Calculations on V₃SnO₈ (P2) (+2.25% biaxial strain in the (100) plane) with DFT (PBEsol) yield a net moment of 0.25 μB/atom.
Calculations on Cs₂CuAuC₄ (P4/mmm) with r2SCAN meta-GGA yield a mean electron mass of 0.41 m_e.
Calculations on Hf₄TiV (Amm2) with r2SCAN meta-GGA yield a calculated band gap of 0.00 eV.
With vdW-DF3-opt2, we obtain for GeSi5N8 (I-4) an energy of formation of -0.99 eV/atom.